Calculated properties

Calculations on the (Hf_{Al}–N_{O}) defect complex in corundum (alumina) with HSE yield a trap level Et − Ev (-1/-2) of 7.77 eV and a trap depth Ec − Et (-1/-2) of 0.33 eV.
With r2SCAN with HSE06 band edges, we obtain for N_{O} in La3SbO3 in C2/m (site 4i at 0.34 0 0.99) (remark: Its formation energy is below zero at every Fermi level, so either the crystal takes up this defect in bulk, or a competing phase that would limit it isn't listed) a trap level Et − Ev (0/-1) of 0.01 eV and a trap depth Ec − Et (0/-1) of 1.29 eV.
Calculations on N on O's site in Ba2Ti4O9F2 in C2/m (site 4i at 0.35 0 0.44) with DD-RSH-CAM yield a trap level Et − Ev (+1/0) of 1.10 eV, a trap depth Ec − Et (+1/0) of 4.32 eV, a trap level Et − Ev (0/-1) of 2.91 eV and a trap depth Ec − Et (0/-1) of 2.51 eV.
With HSE, we obtain for Cu on Mg's site in MgO in Fm-3m a trap level Et − Ev (+1/0) of 1.33 eV, a trap depth Ec − Et (+1/0) of 5.21 eV, a trap level Et − Ev (0/-1) of 3.80 eV and a trap depth Ec − Et (0/-1) of 2.74 eV.
Calculations on H_{i} in Aurivillius-phase strontium bismuth niobate in Cmc21 with r2SCAN with HSE06 band edges yield a trap level Et − Ev (+1/0) of 3.39 eV and a trap depth Ec − Et (+1/0) of 0.25 eV.
Calculations on Cd_{Ag} in stannite Ag2CdGeSe4 with r2SCAN+rVV10 with HSE06 band edges (remark: further charges may be stable) yield a trap level Et − Ev (+1/0) of 0.86 eV and a trap depth Ec − Et (+1/0) of 0.01 eV.
Calculations on C on P's site in CdSnSbP in Cc with DD-RSH-CAM yield a trap level Et − Ev (0/-1) of 0.02 eV and a trap depth Ec − Et (0/-1) of 0.56 eV.
With r2SCAN with HSE06 band edges, we obtain for Cr_{i} in monoclinic hafnium oxide in P21/c a trap level Et − Ev (+2/+1) of 3.60 eV, a trap depth Ec − Et (+2/+1) of 2.08 eV, a trap level Et − Ev (+1/0) of 4.88 eV, a trap depth Ec − Et (+1/0) of 0.81 eV, a trap level Et − Ev (0/-1) of 5.16 eV and a trap depth Ec − Et (0/-1) of 0.53 eV.
Calculations on B_{Ge} in ordered Ge0.1875Si0.8125 in P1 (site 1a at 0 0 0) with r2SCAN with HSE06 band edges yield a trap level Et − Ev (0/-1) of 0.03 eV and a trap depth Ec − Et (0/-1) of 1.07 eV.
Calculations on S_{N} in cadmium cyanamide (CdCN2) in R-3m with HSE yield a trap level Et − Ev (+1/-1) of 2.24 eV and a trap depth Ec − Et (+1/-1) of 1.39 eV.
Calculations on N_{Te} in ScSiTe3 in P-31m with r2SCAN+rVV10 with HSE06 band edges yield a trap level Et − Ev (0/-1) of 0.05 eV and a trap depth Ec − Et (0/-1) of 1.19 eV.
Calculations on O vacancy in LaBiOSe2 in P4/nmm with HSE (remark: further charges may be stable; By its imaginary polar vibration the perfect crystal would distort at 0 K, and these numbers are for the undistorted form) yield a trap level Et − Ev (+2/+1) of 1.02 eV, a trap depth Ec − Et (+2/+1) of 0.00 eV, a trap level Et − Ev (+1/0) of 1.02 eV and a trap depth Ec − Et (+1/0) of 0.00 eV.
With HSE, we obtain for Mo_{Mg} in Mg3MoN4 in Pmn21 (site 4b at 0.25 0.33 0.5) a trap level Et − Ev (+1/0) of 3.01 eV, a trap depth Ec − Et (+1/0) of 1.24 eV, a trap level Et − Ev (0/-1) of 3.87 eV and a trap depth Ec − Et (0/-1) of 0.38 eV.
Calculations on V_{Si} in BaSi4O9 in P-6c2 (site 6k at 0.45 0.03 0.25) with r2SCAN with HSE06 band edges yield a trap level Et − Ev (+2/+1) of 1.17 eV, a trap depth Ec − Et (+2/+1) of 5.02 eV, a trap level Et − Ev (+1/0) of 1.31 eV, a trap depth Ec − Et (+1/0) of 4.88 eV, a trap level Et − Ev (0/-1) of 2.20 eV and a trap depth Ec − Et (0/-1) of 3.99 eV.
With HSE, we obtain for the (C_{Ga}–O_{N}) defect complex in alpha-gallium nitride a trap level Et − Ev (+2/+1) of 2.52 eV and a trap depth Ec − Et (+2/+1) of 0.68 eV.
Calculations on O vacancy in YBS3O12 in C2/c (site 8f at 0.15 0.15 0.32) with DD-RSH-CAM yield a trap level Et − Ev (+2/0) of 3.66 eV and a trap depth Ec − Et (+2/0) of 6.94 eV.